| Formula | Space group | Method | Result |
|---|---|---|---|
| Fe₂ThO₄ | I4₁/amd | r²SCAN+U | total magnetic moment per atom 0.00 μB per atom |
| RbRhF₃ | Pm-3m | r²SCAN | maximum atomic magnetic moment μ_max 0.81 μB; saturation magnetisation μ_0M_s 0.15 T; magnitude of the spin polarisation of the Fermi-level density of states 100 %; energy change from FM to the most stable non-FM ordering 13 meV per magnetic atom |